crystal	system	functional	shortest bond length from Pb to the ligand's ring N [Å]	longest bond length from Pb to the ligand's ring N [Å]	length of the shortest Pb–OH₂ bond [Å]	longest Pb–O(H2O) bond [Å]
[Pb(C₂H₃N₃)₂(H₂O)₃]²⁺(aq)	roughly square pyramidal, singlet, ligand bound by 2 ring N, protonated at ring N ×2; ligand, in any protonation state: 1,2,4-triazole	B3LYP-D4/C-PCM with no outer waters	2.494	2.575	2.591	2.720